DFT results

Within r2SCAN ΔSCF on r2SCAN+rVV10 geometries, a C atom (in C8H21HfO4; bonded to 3 H and C; C-C 1.52 Å; one of 2 alike) of reacted Hf(OEt)4 (turned into C8H21HfO4 (with H from the slab, on O)) on hydroxylated α-cristobalite SiO2(101) (single silanols, 4.9 OH/nm²) (coverage 0.61 per nm²) (remark: not checked against measurements; other products may be lower) is found to have a core-level C 1s binding-energy shift (relative to C bonded to 3 H and C in gaseous Hf(OEt)4) of -0.62 eV, an initial-state part of the C 1s shift (relative to C bonded to 3 H and C in gaseous Hf(OEt)4) of 0.11 eV and a final-state (screening) part of the C 1s shift (relative to C bonded to 3 H and C in gaseous Hf(OEt)4) of -0.73 eV.